Calculated properties

Crystal & System & Theory & Remark & ALD window upper limit (scan range 50–400 °C) [°C] \\
\hline
thermal (plasma-free) ALD of Rh on Rh(100), Rh(CH$_2$CHCH$_2$)(CO)$_2$ + H$_2$ chemistry & doses: 10 Pa for 2 s then 100 Pa for 10 s, with 5 s purges & a mean-field microkinetic model on rev-vdW-DF2 (worse than guessing on published processes) & this model missed its lab check; the model has no sink for the precursor's carbon, so any that stays limits growth; no sign that the precursor is stable; saturation is unsure, as dense layers rebuild the surface; rests on which adsorbates are assumed to crowd each other; the precursor may go on decomposing, so the real window may end far lower; the film may be impure & 400 \\
thermal ALD of Ni on Ni(111) from Ni(N,N′-dimethylacetamidinate)2, then N$_2$O & doses: 10 Pa for 2 s then 100 Pa for 10 s, with 5 s purges, Me-amd: N,N'-dimethylacetamidinate & a mean-field microkinetic model on optB88-vdW//rev-vdW-DF2 (worse than guessing on published processes) & this model missed its lab check; the model has no sink for the precursor's carbon, so any that stays limits growth; no sign that the precursor is stable & 400 \\
thermal ALD of Mo on Mo(321) from Mo(PhEt)2, then HCOOH & doses: 10 Pa for 2 s then 100 Pa for 10 s, with 5 s purges, PhEt: ethylbenzene & a mean-field microkinetic model on r2SCAN+rVV10//rev-vdW-DF2 (worse than guessing on published processes) & this model missed its lab check; every site acts as a step edge in the model; the precursor already loosens a ligand as it lands; the model has no sink for the precursor's carbon, so any that stays limits growth; no sign that the precursor is stable; saturation is unsure, as dense layers rebuild the surface & 400 \\
thermal ALD of Cu on Cu(111) from Cu(hfac)(cod), then NH3, then H2 & doses: 10 Pa for 2 s then 100 Pa for 10 s then 100 Pa for 10 s, with 5 s purges, cod: 1,5-cyclooctadiene, hfac: hexafluoroacetylacetonate & a mean-field microkinetic model on rev-vdW-DF2 (worse than guessing on published processes) & this model missed its lab check; the precursor already loosens a ligand as it lands; the model has no sink for the precursor's carbon, so any that stays limits growth; no sign that the precursor is stable; the precursor may go on decomposing, so the real window may end far lower; the window has gaps & 400 \\